DFT results

r2SCAN+SOC gives Th₈CdCu₃ in P422 (remark: doubtful: it includes the strain energy of another functional's geometry) an energy of mixing from Th2Cu and Th2Cd in the I4/mcm structure of 20.68 meV/atom.